Computed values

1. 4H-SiC(11-20) that is otherwise covered with H, reaction H2O(g) → OH* + H* (dissociative adsorption; OH goes to the Si atom and H to the C atom) at two bonded surface atoms (bare Si and bare C), 1.07 nm² cell: RPBE//r2SCAN+rVV10 (remark: r2SCAN+rVV10 missed its lab check on barriers) ΔE‡ (from the adsorbed state) 0.06 eV, apparent activation energy (TS relative to the separated reactants) -0.33 eV, barrier for the reverse reaction 2.88 eV
2. SiOCH model surface of methylated a-SiO$_2$ (2.8 Si-CH$_3$/nm², 1.4 OH/nm²), reaction O-H* + HfI4 → O-HfI3* + HI, 1.45 nm² cell: optB88-vdW//r2SCAN+rVV10 (remark: r2SCAN+rVV10 missed its lab check on barriers; one patch of a glass that a learned potential made; the slab may have a lower form) barrier height measured from the adsorbed state 0.47 eV, apparent barrier (transition state vs. separated reactants) -0.54 eV
3. amorphous MgSiO3, reaction Si-O + H2O → Si-OH + H-O of one molecule with one Si-O bond, at the bond with the lowest transition state found: r2SCAN on r2SCAN+rVV10 geometries (remark: barely checked against measurements; a learned potential made the glass; probably about 0.2 eV too low, to judge by coupled cluster on molecules; the search is unsure in glasses with a metal; the attacked bond doesn't fully break; includes the molecule's move from another atom, where it may react more easily) barrier to reaction from the molecule's energetically most favourable state beside the bond 0.48 eV
4. OH/H-terminated Ge(100)-(2×1), one of each per dimer, with all OH groups on the same side of the dimer row, reaction O-H* + SiH2(NEt2)2 → O-SiH2(NEt2)* + HNEt2 (first ligand exchange), 1.28 nm² cell: HSE06-D3(BJ)//r2SCAN+rVV10 (remark: r2SCAN+rVV10 missed its lab check on barriers; crowded by its periodic images) ΔE‡ (from the adsorbed state) 0.50 eV, apparent activation energy (TS relative to the separated reactants) -0.43 eV, barrier for the back reaction of the adsorbed products 0.99 eV, overall kinetic barrier for reaction and desorption (largest cumulative climb between any state and a later one) 0.50 eV
5. H-passivated Si(001)-(2×1), reaction GeH4(g) + H* → GeH3* + H2(g) (exchange with a surface group; the molecule's Ge atom gives one of its own H atoms to the leaving group, and takes the surface's) at a surface Ge atom next to Ge, 2.36 nm² cell: r2SCAN+rVV10 (remark: not checked against measurements; a lower path may exist) ΔE‡ (from the adsorbed state) 2.08 eV, apparent activation energy (TS relative to the separated reactants) 1.90 eV, barrier for the back reaction of the adsorbed products 2.34 eV, overall kinetic barrier for reaction and desorption (largest cumulative climb between any state and a later one) 2.08 eV
6. Si(110) with H termination away from the reaction site, reaction F* + H* → HF(g) (recombinative desorption) at two bonded surface atoms (Si-F and Si-H), 1.25 nm² cell: HSE06-D3(BJ)//r2SCAN+rVV10 with a CCSD(T) cluster correction (remark: r2SCAN+rVV10 missed its lab check on barriers) activation energy 3.24 eV, barrier for the back reaction of the adsorbed products 0.22 eV, overall kinetic barrier for reaction and desorption (largest cumulative climb between any state and a later one) 3.24 eV
7. a-HfO$_2$ with a surface OH coverage of 6.7 per nm², reaction benzotriazole → C6H4N3* + H* (by N-H scission), 1.19 nm² cell: rev-vdW-DF2//r2SCAN+rVV10 (remark: r2SCAN+rVV10 missed its lab check on barriers; one patch of a glass that a learned potential made) barrier height measured from the adsorbed state 0.16 eV, apparent barrier (transition state vs. separated reactants) -1.24 eV
8. clean Si$_{0.75}$Ge$_{0.25}$(001)-(2×1) surface of a layer commensurate with the silicon lattice (−1.0% in-plane strain), reaction SiH3CH3(g) → SiH2CH3* + H* (dissociative adsorption) at the two atoms of one dimer (bare Ge and bare Ge), 2.36 nm² cell: HSE06-D3(BJ)//r2SCAN+rVV10 (remark: r2SCAN+rVV10 missed its lab check on barriers; one random arrangement of the alloy) ΔE‡ (from the adsorbed state) 0.72 eV, apparent activation energy (TS relative to the separated reactants) 0.05 eV, barrier for the reverse reaction 1.82 eV, overall barrier height, largest energy difference between any state and a later, higher one 0.72 eV
9. clean Cu(111), reaction OctPO3H2 → C8H18O3P* + H* (by O-H scission; OctPO3H2 = octylphosphonic acid), 1.48 nm² cell: rev-vdW-DF2//r2SCAN+rVV10 (remark: r2SCAN+rVV10 missed its lab check on barriers; crowded by its periodic images) barrier height measured from the adsorbed state 0.74 eV, apparent barrier (transition state vs. separated reactants) -0.69 eV
10. (0001) surface of AlN with 3/4 of the first-layer aluminum atoms bonded to NH$_2$ and 1/4 to NH$_3$, etch step *Al + *NH2 + HF(g) + H2O(g) → *Al-F + H2O(g) + NH3(g) (HF turning NH2 into NH3, with H2O as the proton's relay), 1.00 nm² cell: r2SCAN+rVV10 (remark: not checked against measurements; the polar slab has an unscreened field) activation barrier (from an intermediate) 1.57 eV, E(TS) − E(separated reactants) 0.20 eV, E$_a$,rev (from an intermediate) 0.42 eV
11. hydroxylated alpha-Al$_2$O$_3$ (0001) surface with 15.3 bridging OH groups per square nanometre, reaction O-H* + SiH3(NSi2H6) → O-SiH3* + disilazane (first ligand exchange), 1.37 nm² cell: rev-vdW-DF2//r2SCAN+rVV10 (remark: r2SCAN+rVV10 missed its lab check on barriers) ΔE‡ (from the adsorbed state) 0.82 eV, apparent activation energy (TS relative to the separated reactants) 0.27 eV, barrier for the back reaction of the adsorbed products 1.40 eV, overall kinetic barrier for reaction and desorption (largest cumulative climb between any state and a later one) 0.82 eV
12. amorphous Ta2O5 with 4.7 OH per nm², carrying the product of O-H* + Ru(EtCp)2 → O-Ru(EtCp)* + EtCpH, reaction Ru(EtCp)* + H2 → RuH* + EtCpH, 1.27 nm² cell: HSE06-D3(BJ)//r2SCAN+rVV10 (remark: not checked against measurements; a lower path may exist; one patch of a glass that a learned potential made; the adsorbed molecule has a nearly broken bond; the saddle covers only part of the step; the slab has a lower form) barrier height measured from the adsorbed state 1.49 eV